First-principles data

Calculations on NbHf2C3 (space group P-3m1, #164) with DFT-r2SCAN yield a SC gap of 0.47 meV, a relative spread of the superconducting gap of 34 %, a superconducting London penetration depth of 51 nm, a superconducting coherence length of 190 nm, a phonon-enhanced Sommerfeld coefficient of 5.4 mJ/(K² mol of formula units) and a D(E_F) including both spins of 0.25 per eV per atom.
With DFT-r2SCAN, we obtain for Ca4Mg4Fe3H22 (space group P-43m) (remark: signs depend on the cell's orientation) a 41 component of the linear electro-optic tensor r of 1.97 pm/V.
Calculations on TiBa2O4 (space group P21/c, #14) (absolute temperature 300 K) with DFT-r2SCAN yield a frequency ω at which the normalized cumulative κ_L reaches 50% of 40 cm⁻¹ and a frequency ω at which the normalized cumulative κ_L reaches 90% of 289 cm⁻¹.
Calculations on NdTe (space group Fm-3m, #225) with r2SCAN+rVV10 yield a 1D u_rms(Nd) at 0 K of 0.042 Å and a 1D u_rms(Te) at 0 K of 0.039 Å.